Calculated properties

Crystal  Case  Theory  Remark  In 3d XPS binding energy shift vs. the mean over In atoms in the defect-free film [eV]
InGaZnO$_4$ in a low-density amorphous state at 4.75 g/cm³  In atom (neighbours O at 2.03, 2.08, 2.10 and 2.44 Å; H at 1.78 Å; nearest metal Zn at 2.90 Å; 1.78 Å from the defect) at an O vacancy holding one H (charge +1; as H on metal; the missing O was bonded to 1 In, 1 Ga and 1 Zn; nearest metals Zn at 1.8 Å, Ga at 2.2 Å, In at 2.2 Å, Ga at 3.2 Å and Zn at 3.7 Å)  LAK ΔSCF on r²SCAN geometries  not checked against measurements; a learned potential made the glass; without the cell's charged background, about 0.2 eV higher per unit of positive charge  0.25